We ran transition-state theory on ωB97M-V//r2SCAN+rVV10 on H2O adsorbed on a full inhibitor layer of (dimethylamino)trimethylsilane (bound by SiMe3(NMe2) + H* → SiC3H9* + C2H7N; 2.0 per nm²) on OH/NH-covered β-Si3N4(0001), with 6.0 OH nm⁻² and 6.0 NH nm⁻² (slab cell with a surface area of 1.50 nm²) (remark: r2SCAN+rVV10 missed its lab check on layers' densities and losses; the slab has a lower form) and found that its Arrhenius activation energy of molecular desorption at 250 °C is 0.29 eV, its base-10 logarithm of the rate constant for desorption of the intact molecule in s⁻¹ at 150 °C is 12.3 and its base-10 logarithm of the rate constant for desorption of the intact molecule in s⁻¹ at 250 °C is 13.0.

When tetrakis(dimethylamido)hafnium adsorbed on model SiOCH: methylated a-SiO2, 2.8 Si-CH3 nm⁻², 1.4 OH nm⁻² (slab cell with a surface area of 1.45 nm²) is calculated with transition-state theory on optB88-vdW//r2SCAN+rVV10 (remark: not checked against measurements; one patch of a glass that a learned potential made; the slab may have a lower form), the Arrhenius activation energy of molecular desorption at 250 °C is 1.21 eV, the base-10 logarithm of the rate constant for desorption of the intact molecule in s⁻¹ at 150 °C is 7.8, the base-10 logarithm of the rate constant for desorption of the intact molecule in s⁻¹ at 250 °C is 10.5 and the base-10 logarithm of the rate constant for desorption of the intact molecule in s⁻¹ at 350 °C is 12.4.

We ran transition-state theory on r2SCAN+rVV10 on (cyclopentadienyl)tris(dimethylamido)hafnium adsorbed on a full inhibitor layer of trimethylamine (bound by NMe3 → C3H8N* + ½ H2; 3.4 per nm²) on bare W(110) slab (slab cell with a surface area of 1.48 nm²) (remark: not checked against measurements; with estimated vibrations) and found that its Arrhenius activation energy of molecular desorption at 250 °C is 0.66 eV, its log₁₀ of the Arrhenius prefactor for desorption of the intact molecule, in s⁻¹, at 250 °C is 19.1, its base-10 logarithm of the rate constant for desorption of the intact molecule in s⁻¹ at 150 °C is 11.3 and its base-10 logarithm of the rate constant for desorption of the intact molecule in s⁻¹ at 250 °C is 12.8.

When tetrakis(dimethylamido)titanium adsorbed on a full inhibitor layer of (dimethylamino)trimethylsilane (bound by SiMe3(NMe2) → SiC5H14N* + ½ H2; 1.9 per nm²), less one molecule per cell, on bare Ru(0001) slab (slab cell with a surface area of 1.57 nm²) is calculated with transition-state theory on optB88-vdW//r2SCAN+rVV10 (remark: not checked against measurements; with estimated vibrations), the Arrhenius activation energy of molecular desorption at 250 °C is 1.68 eV, the base-10 logarithm of the rate constant for desorption of the intact molecule in s⁻¹ at 150 °C is 3.8, the base-10 logarithm of the rate constant for desorption of the intact molecule in s⁻¹ at 250 °C is 7.7 and the base-10 logarithm of the rate constant for desorption of the intact molecule in s⁻¹ at 350 °C is 10.2.

We ran transition-state theory on optB88-vdW//r2SCAN+rVV10 on tricarbonyl(trimethylenemethane)ruthenium adsorbed on a full inhibitor layer of trimethoxy(propyl)silane (bound by Si(nPr)(OMe)3 + H* → SiC5H13O2* + CH4O; 1.6 per nm²), less one molecule per cell, on a-Ta2O5 with an OH site density of 4.7 sites/nm² (slab cell with a surface area of 1.27 nm²) (remark: not checked against measurements; one patch of a glass that a learned potential made; the slab has a lower form; with estimated vibrations) and found that its Arrhenius activation energy of molecular desorption at 250 °C is 0.70 eV, its base-10 logarithm of the rate constant for desorption of the intact molecule in s⁻¹ at 150 °C is 9.2, its base-10 logarithm of the rate constant for desorption of the intact molecule in s⁻¹ at 250 °C is 10.8 and its base-10 logarithm of the rate constant for desorption of the intact molecule in s⁻¹ at 350 °C is 11.9.

We ran transition-state theory on optB88-vdW//r2SCAN+rVV10 on Mo(CO)6 adsorbed on a full inhibitor layer of benzotriazole (bound by benzotriazole + OH* → C6H4N3* + H2O; 3.6 per nm²) on a-Al2O3 with an OH site density of 7.2 sites/nm² (slab cell with a surface area of 1.11 nm²) (remark: not checked against measurements; one patch of a glass that a learned potential made; the slab has a lower form; with estimated vibrations) and found that its Arrhenius activation energy of molecular desorption at 250 °C is 0.64 eV, its base-10 logarithm of the rate constant for desorption of the intact molecule in s⁻¹ at 150 °C is 8.7, its base-10 logarithm of the rate constant for desorption of the intact molecule in s⁻¹ at 250 °C is 10.2 and its base-10 logarithm of the rate constant for desorption of the intact molecule in s⁻¹ at 350 °C is 11.2.

When tetraisopropoxohafnium adsorbed on a-TiO2 with an OH site density of 4.1 sites/nm² (slab cell with a surface area of 1.46 nm²) is calculated with transition-state theory on ωB97M-V//r2SCAN+rVV10 (remark: not checked against measurements; one patch of a glass that a learned potential made), the Arrhenius activation energy of molecular desorption at 250 °C is 2.97 eV, the base-10 logarithm of the rate constant for desorption of the intact molecule in s⁻¹ at 150 °C is -11.9, the base-10 logarithm of the rate constant for desorption of the intact molecule in s⁻¹ at 250 °C is -5.1, the base-10 logarithm of the rate constant for desorption of the intact molecule in s⁻¹ at 350 °C is -0.5 and the base-10 logarithm of the rate constant for desorption of the intact molecule in s⁻¹ at 450 °C is 2.7.

When MoCl5 adsorbed on a full inhibitor layer of butanethiol (bound by BuSH + OH* → C4H9S* + H2O; 4.1 per nm²) on amorphous MoO3, OH coverage 4.1 nm⁻² (native MoOx model) (slab cell with a surface area of 1.46 nm²) is calculated with transition-state theory on optB88-vdW//r2SCAN+rVV10 (remark: not checked against measurements; one patch of a glass that a learned potential made; with estimated vibrations), the Arrhenius activation energy of molecular desorption at 400 °C is 0.82 eV, the base-10 logarithm of the rate constant for desorption of the intact molecule in s⁻¹ at 250 °C is 8.6, the base-10 logarithm of the rate constant for desorption of the intact molecule in s⁻¹ at 400 °C is 10.4 and the base-10 logarithm of the rate constant for desorption of the intact molecule in s⁻¹ at 550 °C is 11.5.

We ran transition-state theory on r2SCAN+rVV10 on HfCl4 adsorbed on a full inhibitor layer of acetic acid (bound by AcOH + OH* → C2H3O2* + H2O; 3.8 per nm²) on native-oxide model for ruthenium consisting of a disordered RuO2 layer on Ru(0001) with 3.8 OH per square nanometre (slab cell with a surface area of 1.57 nm²) (remark: not checked against measurements; one patch of a glass that a learned potential made; with estimated vibrations) and found that its Arrhenius activation energy of molecular desorption at 250 °C is 2.02 eV, its log₁₀ of the Arrhenius prefactor for desorption of the intact molecule, in s⁻¹, at 250 °C is 18.7, its base-10 logarithm of the rate constant for desorption of the intact molecule in s⁻¹ at 150 °C is -5.4, its base-10 logarithm of the rate constant for desorption of the intact molecule in s⁻¹ at 250 °C is -0.7 and its base-10 logarithm of the rate constant for desorption of the intact molecule in s⁻¹ at 350 °C is 2.4.

When (dimethylamino)trimethylsilane adsorbed on native oxide of Co metal (wurtzite CoO(0001) model, 5.7 bridging OH groups per nm²) (slab cell with a surface area of 1.40 nm²) is calculated with transition-state theory on optB88-vdW//r2SCAN+rVV10 (remark: not checked against measurements; this method nearly closes the oxide's gap), the Arrhenius activation energy of molecular desorption at 250 °C is 0.78 eV, the base-10 logarithm of the rate constant for desorption of the intact molecule in s⁻¹ at 150 °C is 8.3, the base-10 logarithm of the rate constant for desorption of the intact molecule in s⁻¹ at 250 °C is 10.1, the base-10 logarithm of the rate constant for desorption of the intact molecule in s⁻¹ at 350 °C is 11.3 and the base-10 logarithm of the rate constant for desorption of the intact molecule in s⁻¹ at 450 °C is 12.1.

When TaCl5 adsorbed on a full inhibitor layer of aniline (bound by aniline → C6H6N* + ½ H2; 2.6 per nm²) on bare Mo(110) (1.54 nm² cell) is calculated with transition-state theory on rev-vdW-DF2//r2SCAN+rVV10 (remark: not checked against measurements; with estimated vibrations), the Arrhenius activation energy of molecular desorption at 400 °C is 0.73 eV, the base-10 logarithm of the rate constant for desorption of the intact molecule in s⁻¹ at 250 °C is 10.5, the base-10 logarithm of the rate constant for desorption of the intact molecule in s⁻¹ at 400 °C is 12.1 and the base-10 logarithm of the rate constant for desorption of the intact molecule in s⁻¹ at 550 °C is 13.1.

When tricarbonyl(trimethylenemethane)ruthenium adsorbed on a full inhibitor layer of bis(dimethylamino)dimethylsilane (bound by SiMe2(NMe2)2 → SiC4H12N* + C2H6N*; 1.3 per nm²) on bare C54-TiSi2(001) (1.57 nm² cell) is calculated with transition-state theory on r2SCAN+rVV10 (remark: not checked against measurements; the slab has a lower form; with estimated vibrations), the Arrhenius activation energy of molecular desorption at 250 °C is 1.11 eV, the log₁₀ of the Arrhenius prefactor for desorption of the intact molecule, in s⁻¹, at 250 °C is 19.2, the base-10 logarithm of the rate constant for desorption of the intact molecule in s⁻¹ at 150 °C is 5.9, the base-10 logarithm of the rate constant for desorption of the intact molecule in s⁻¹ at 250 °C is 8.5 and the base-10 logarithm of the rate constant for desorption of the intact molecule in s⁻¹ at 350 °C is 10.2.

When tetrakis(dimethylamido)molybdenum adsorbed on a full inhibitor layer of acetic acid (bound by AcOH → C2H3O2* + ½ H2; 5.6 per nm²), less one molecule per cell, on pristine (100) surface of TiN (slab cell with a surface area of 1.78 nm²) is calculated with transition-state theory on rev-vdW-DF2//r2SCAN+rVV10 (remark: not checked against measurements; its electronic state is in doubt; with estimated vibrations), the Arrhenius activation energy of molecular desorption at 250 °C is 0.80 eV, the base-10 logarithm of the rate constant for desorption of the intact molecule in s⁻¹ at 150 °C is 9.1, the base-10 logarithm of the rate constant for desorption of the intact molecule in s⁻¹ at 250 °C is 11.0 and the base-10 logarithm of the rate constant for desorption of the intact molecule in s⁻¹ at 350 °C is 12.2.

We ran transition-state theory on optB88-vdW//r2SCAN+rVV10 on tetrakis(ethylmethylamido)hafnium adsorbed on a full inhibitor layer of butanethiol (bound by BuSH + OH* → C4H9S* + H2O; 3.3 per nm²), less one molecule per cell, on a-HfO2 with an OH site density of 6.7 sites/nm² (slab cell with a surface area of 1.19 nm²) (remark: not checked against measurements; one patch of a glass that a learned potential made; with estimated vibrations) and found that its Arrhenius activation energy of molecular desorption at 250 °C is 1.38 eV, its base-10 logarithm of the rate constant for desorption of the intact molecule in s⁻¹ at 150 °C is 3.9, its base-10 logarithm of the rate constant for desorption of the intact molecule in s⁻¹ at 250 °C is 7.1 and its base-10 logarithm of the rate constant for desorption of the intact molecule in s⁻¹ at 350 °C is 9.2.

When tricarbonyl(trimethylenemethane)ruthenium adsorbed on a full inhibitor layer of trimethoxy(propyl)silane (bound by Si(nPr)(OMe)3 + H* → SiC5H13O2* + CH4O; 2.3 per nm²), less one molecule per cell, on hydroxylated monoclinic ZrO2(-111), with 4.5 bridging OH per nm² (1.33 nm² cell) is calculated with transition-state theory on optB88-vdW//r2SCAN+rVV10 (remark: not checked against measurements; with estimated vibrations), the Arrhenius activation energy of molecular desorption at 250 °C is 1.19 eV, the base-10 logarithm of the rate constant for desorption of the intact molecule in s⁻¹ at 150 °C is 2.7, the base-10 logarithm of the rate constant for desorption of the intact molecule in s⁻¹ at 250 °C is 5.4 and the base-10 logarithm of the rate constant for desorption of the intact molecule in s⁻¹ at 350 °C is 7.2.

When HfCl4 adsorbed on (2×1)-reconstructed Si0.5Ge0.5(100) with each dimer atom capped by one H (slab cell with a surface area of 1.22 nm²) is calculated with transition-state theory on optB88-vdW//r2SCAN+rVV10 (remark: not checked against measurements; one random arrangement of the alloy), the Arrhenius activation energy of molecular desorption at 250 °C is 0.50 eV, the base-10 logarithm of the rate constant for desorption of the intact molecule in s⁻¹ at 150 °C is 10.3, the base-10 logarithm of the rate constant for desorption of the intact molecule in s⁻¹ at 250 °C is 11.5, the base-10 logarithm of the rate constant for desorption of the intact molecule in s⁻¹ at 350 °C is 12.2 and the base-10 logarithm of the rate constant for desorption of the intact molecule in s⁻¹ at 450 °C is 12.7.

We ran transition-state theory on rev-vdW-DF2//r2SCAN+rVV10 on HfCl4 adsorbed on bare Cu(110) (1.08 nm² cell) (remark: this method missed its lab check on desorption) and found that its Arrhenius activation energy of molecular desorption at 250 °C is 1.68 eV, its base-10 logarithm of the rate constant for desorption of the intact molecule in s⁻¹ at 150 °C is -2.6, its base-10 logarithm of the rate constant for desorption of the intact molecule in s⁻¹ at 250 °C is 1.2, its base-10 logarithm of the rate constant for desorption of the intact molecule in s⁻¹ at 350 °C is 3.8 and its base-10 logarithm of the rate constant for desorption of the intact molecule in s⁻¹ at 450 °C is 5.6.

When MoO2Cl2 adsorbed on bare tetragonal W2N(001), of the β-Mo2N type (slab cell with a surface area of 1.46 nm²) is calculated with transition-state theory on rev-vdW-DF2//r2SCAN+rVV10 (remark: not checked against measurements; its electronic state is in doubt; the slab has a lower form), the Arrhenius activation energy of molecular desorption at 250 °C is 5.95 eV, the base-10 logarithm of the rate constant for desorption of the intact molecule in s⁻¹ at 150 °C is -51.4, the base-10 logarithm of the rate constant for desorption of the intact molecule in s⁻¹ at 250 °C is -37.8, the base-10 logarithm of the rate constant for desorption of the intact molecule in s⁻¹ at 350 °C is -28.6 and the base-10 logarithm of the rate constant for desorption of the intact molecule in s⁻¹ at 450 °C is -22.0.